| compound | symmetry | theory | formation energy [eV atom⁻¹] |
|---|---|---|---|
| LaHfGe3 | P63/mmc | PET-MAD-S 1.6 (machine-learned potential) | -0.72 |
| TaHfSb2 | #4 | HSE | -0.38 |
| Sn2Pd8Pt | #71 | r²SCAN | -0.34 |
| BiBaSbB2O7 | #146 | MACE-MPA-0+D3(BJ) (machine-learned potential) | -2.25 |